DFT results

Within r2SCAN+rVV10, a cubic RuO₄(221) slab is found to have a surface energy of 0.19 J/m².
Within r²SCAN, a rhombohedral GaRh₄Ge₃(101̄1) slab (R3, #146) is found to have a surface energy of 1.30 J/m².
Within r²SCAN, an orthorhombic In₃Pd₁₂Ta(100) slab (Cmmm, #65) is found to have a surface energy of 1.55 J/m².
Within r²SCAN, a rhombohedral Hf₅Tl₂N₃(011̄5) slab (R3̄m, #166) is found to have a surface energy of 1.46 J/m².